SnGa3Ba4 (Pmm2)
functional: r²SCAN
formation energy per atom: -0.55 eV per atom

In4Mg6Ba (P-6m2)
functional: r²SCAN
formation energy per atom: -0.27 eV per atom

Pb3TeSe2 (C2/c)
functional: r2SCAN+rVV10
formation energy per atom: -0.59 eV per atom

SnHfF6 (P2/c)
functional: r2SCAN+rVV10
formation energy per atom: -3.49 eV per atom

Ga3RhBa2 (P63/mmc)
functional: r²SCAN
formation energy per atom: -0.53 eV per atom

Sn2Ti4CO (P-3m1)
functional: r²SCAN
formation energy per atom: -1.09 eV per atom

RuCaF6 (P312)
functional: r²SCAN
formation energy per atom: -2.84 eV per atom

IrRb3Cs2O6 (C2/m)
functional: r²SCAN
formation energy per atom: -1.27 eV per atom

AuWNb14 (Cmmm)
functional: r²SCAN
formation energy per atom: -0.03 eV per atom

AlCo3Sc2 (R-3m)
functional: r²SCAN
formation energy per atom: -0.37 eV per atom

HgCs4Sb2 (R-3m)
functional: r2SCAN+rVV10
formation energy per atom: -0.59 eV per atom

Sc2NiPt3Si4 (P-4m2)
functional: r²SCAN
formation energy per atom: -0.98 eV per atom

CuPtTi2 (P4/mmm)
functional: r²SCAN
formation energy per atom: -0.55 eV per atom

AgMn2Cl8 (P-1)
functional: r2SCAN+U+rVV10
formation energy per atom: -1.00 eV per atom

BaPdCuP2 (I-4m2)
functional: r²SCAN
formation energy per atom: -0.71 eV per atom

TaRh6In5 (Cmmm)
functional: r²SCAN
formation energy per atom: -0.53 eV per atom

Na2Cu7O14Se4Cl4 (P-1)
functional: r²SCAN
formation energy per atom: -0.97 eV per atom

Pt2Sc6S (P21/c)
functional: r²SCAN
formation energy per atom: -1.09 eV per atom

AuPd2Mg3La3 (P-62m)
functional: r²SCAN
formation energy per atom: -0.68 eV per atom

Pd12AgB4 (Im-3)
functional: r²SCAN
formation energy per atom: -0.19 eV per atom

Cs4AuH2Cl (P2/m)
functional: r2SCAN+rVV10
formation energy per atom: -0.77 eV per atom

Ir5Fe (P-62m)
functional: r²SCAN
formation energy per atom: -0.02 eV per atom

C12H24Al2F12N24Zn3 (R-3)
functional: r2SCAN+rVV10
formation energy per atom: -0.81 eV per atom

ScLaAs (P4/nmm)
functional: r2SCAN+rVV10
formation energy per atom: -1.19 eV per atom